First-principles data

Task: estimate the r2SCAN+rVV10 result for Cu1 Ir2 Li1 Sn2 Zr2 (R3m).
Answer: K0 165 GPa

Task: estimate the an index that was given by hand result for B2 Ba1 Ir1 Os1 (I-4m2) (gap: HSE06, wavelength: 248, period: 100, width: 30, height: 150) (remark: with an index that was given by hand).
Answer: extinction ratio of the wire grid at 248 nm 51.0 dB, optical transmission through the wire-grid polarizer (WGP) at 248 nm 41 %, optical constant n of the film at a wavelength of 248 nm 2.75 and film k at 248 nm 1.69

Q: What does r²SCAN give for Al1 B3 O6 (Pnma)?
A: The E_f is -2.60 eV atom⁻¹.

Q: What does r2SCAN+rVV10 give for Ga1 In3 Li1 P3 S1 Te1 (Imm2)?
A: The elastic modulus is 64 GPa.

Q: What does r2SCAN+U with independent particles and r2SCAN+U's gap, at long wavelengths give for perovskite LaTiO3 (Pnma)?
A: The independent-particle birefringence Δn in the long-wavelength limit is 0.149 and the n(0) (IPA) is 2.47.

Task: estimate the G0W0@r2SCAN, before the exciton result for Ga2 In1 N3 (Cmc21).
Answer: calculated G0W0 band gap without excitonic effects 2.11 eV

Task: estimate the DD-RSH-CAM result for MgBe2N2 (P-3m1).
Answer: calculated E_gap 6.28 eV

Q: What does r²SCAN give for Ca1 Cl2(111) (Fm-3m)?
A: The surface energy σ is 0.21 J m⁻².

Q: What does r2SCAN+rVV10 give for Be2 Br3 Cs1 I3 Li1 (P1)?
A: The cell volume per atom is 31.8 Å^3/atom.

Task: estimate the r²SCAN result for Al1 Cs1 Hg1 Te3 (C2/c) (temperature: 300).
Answer: κL along c at 300 K (r2SCAN-BTE) 0.17 W m⁻¹ K⁻¹

Task: estimate the PBEsol with the coupling to phonons result for La1 Pd1 Si3 (I4mm).
Answer: electronic specific heat coefficient γ 4.65 mJ/(mol K²)

Task: estimate the the Boltzmann equation for a metal (r2SCAN, scaled by Ziman's formula, with PBEsol's spin-orbit correction) result for Ga2 Nb1 Ta1 Zn4 (P4/mmm) (spin-orbit: if heavy).
Answer: phonon-limited resistivity at 77 K from the Ziman formula (r2SCAN, including any spin-orbit correction) 1.01 μΩ-cm

Q: What does Meep, on r2SCAN with the gap of HSE06 give for Ba2GeS4 (Pnma)?
A: The extinction ratio of the wire grid at 193 nm is 36.2 dB and the optical transmission through the wire-grid polarizer (WGP) at 193 nm is 21 %.

Task: estimate the r²SCAN result for Al3 Co1(10-13) (P63/mmc) (no spin).
Answer: surface energy σ 1.58 J m⁻²

Q: What does r²SCAN give for Hf2 N3 Sr1 (P-3m1)?
A: The D_calc is 10.15 g/cm3, the decomposition energy ΔEd (compound minus competing phases) is -6 meV per atom, the cohesive energy (E_coh) is 6.54 eV atom⁻¹ and the density of states at the Fermi level is 0.20 per eV per atom.

Task: estimate the r2SCAN+U+rVV10 result for F8 Ge1 V1 (Pmna).
Answer: cell volume per atom 11.8 Å^3/atom

Q: What does r²SCAN give for O16 Sr2 Zr7 (P-31m)?
A: The cell volume per atom is 12.8 Å^3/atom.

Task: estimate the r2SCAN+rVV10 result for Ca3GeCl3 (Pm-3m).
Answer: cell volume per atom 27.1 Å^3/atom

Task: estimate the r²SCAN result for Cs4 Ga2 Sn1 Te8 Zn1 (Cc).
Answer: D_calc 4.72 g/cm3, decomposition energy ΔEd (compound minus competing phases) 2 meV per atom and cohesive energy (E_coh) 2.81 eV atom⁻¹

Q: What does r²SCAN give for Ca2 O16 Zr7 (Cm)?
A: The E_f is -3.64 eV atom⁻¹.

Q: What does r²SCAN give for La2TiNbO3N3 (Pm)?
A: The modulus of elasticity in shear is 92 GPa and the elastic modulus is 232 GPa.

Q: What does r²SCAN give for ZnInGaAs2S (Cm)?
A: The modulus of elasticity in shear is 35 GPa and the elastic modulus is 90 GPa.

Q: What does r²SCAN give for B2 Dy3 Er3 Pb2(101) (Amm2)?
A: The surface energy σ is 1.02 J m⁻².

Task: estimate the GGA-PBEsol result for Ge2 Ir2 Li1 Sn1 (P63/mmc).
Answer: K0 156 GPa